Computed values

Cu at the Σ11 (113)[1-10] symmetric tilt grain boundary in fcc Ir, Ir-site substitution, solute areal density 1.17 nm⁻² | DFT-r2SCAN | shortest Cu-Ir distance: 2.55 Å | Bader charge of the Cu solute: 0.38 e | expansion normal to the boundary, relative to the clean one: -0.02 Å